Within r²SCAN+rVV10, H2S adsorbed on diamond(100)-(2×1), with one H on each dimer atom (coverage 0.99 per nm², intact) is found to have a closest-contact distance between adsorbate S and surface H atoms not bonded to each other of 2.84 Å and a largest-magnitude change in S-H bond length on adsorption (signed) of 0.001 Å.
BuSH adsorbed on amorphous SiO2 with 4.1 Si-CH3 per nm² (coverage 0.69 per nm², intact) was studied in r²SCAN+rVV10 (remark: one small patch, and a learned potential made the glass), where its closest-contact distance between adsorbate S and surface H atoms not bonded to each other equals 2.84 Å.
Within r²SCAN+rVV10, EtSH adsorbed on Ge(100)-(2×1), with one H on each dimer atom (coverage 0.78 per nm², intact) is found to have a closest-contact distance between adsorbate S and surface H atoms not bonded to each other of 3.03 Å.